DFT results

TiNi4Al5 (P4/mmm, tetragonal) | optB88-vdW (remark: doubtful: it includes the strain energy of another functional's geometry) | formation energy from the elements -0.59 eV per atom
CoNi4Ag3 (P4mm, tetragonal), +3% equibiaxial strain in (100), other strain components zero | GGA-PBEsol | average nearest-neighbor distance 2.513 angstrom | minimum first-shell coordination distance d_min of Ag 2.634 angstrom | longest Ag–neighbour distance in the first coordination sphere 2.994 angstrom
Na3InCl6 (R3) | r²SCAN0 | calculated lowest direct bandgap 6.285 eV
KOsOCl4 (C2/m, monoclinic), uniaxial ε_[010] = +1.6%, ε⊥ = 0 | rev-vdW-DF2 | magnetic moment 0.13 μ_B/atom
VMnIrRh (Pmmm), +4.5% biaxial strain in the (001) plane, other dimensions held | r²SCAN (remark: doubtful) | mean in-plane stress σ∥ (positive = tensile) 16.34 GPa
Cs4K2SbP (P-6m2, hexagonal), uniaxial ε_[0001] = +2%, ε⊥ = 0 | PET-OMAD-S+D3(BJ) (machine-learned potential) | strain-induced change in total energy 1.474 meV atom⁻¹ | uniaxial stress (tension positive) 0.558 GPa
Cs2Ag2NiPdSe4 (Pmm2, orthorhombic) | r²SCAN | formation energy from the elements -0.43 eV per atom
Sr2ZrO2Se2 (I4/mmm, tetragonal) | DFT-LDA | formation energy from the elements -2.74 eV per atom
MoPt (Pmma, orthorhombic), uniaxial strain ∥ [100]: -0.5% | MEAM (force field) | strain-induced change in total energy 0.417 meV atom⁻¹ | uniaxial stress (tension positive) -1.810 GPa
BiInTe3 (R3m) | PET-OMat-S+D3(BJ) (machine-learned potential) | average volume per atom 31.7 Å³ per atom
WSiO4 (I41md), Imm2 order | r²SCAN | unit-cell parameter a 6.121 angstrom | unit-cell parameter c 6.057 angstrom | volumetric mass density 8.076 g/cm³ | average nearest-neighbor distance 1.788 angstrom
YScAl4N6 (Pm, monoclinic), uniaxial strain ∥ [001]: -1.2% | GGA-PBEsol | mh* (harmonic average over directions) 0.420 m₀ | strain-induced change in total energy 2.139 meV atom⁻¹ | uniaxial stress (tension positive) -5.578 GPa
Sc2VAsO8 (Amm2, orthorhombic), biaxially strained by +2.25% in the (001) plane | evGW0@r²SCAN | calculated VBM–CBM gap 6.28 eV
Sc6GeTe3Se2 (C2/m) | MACE-MPA-0 (machine-learned potential) (remark: without LO-TO splitting) | highest optical phonon frequency at Γ 231 cm^-1
Pt7Co (Fm-3m) | HSE (remark: doubtful; without LO-TO splitting) | highest optical phonon frequency at Γ 206 cm^-1
VCrMo2C2N2 (P-3m1) | MACE-MPA-0 (machine-learned potential) | C44 155.4 GPa | Hill-averaged Poisson ratio 0.308 | aggregate compressional wave velocity VP 9.036 km/s | transverse elastic wave velocity in the polycrystal 4.758 km/s | Debye temperature from elastic constants 748.6 K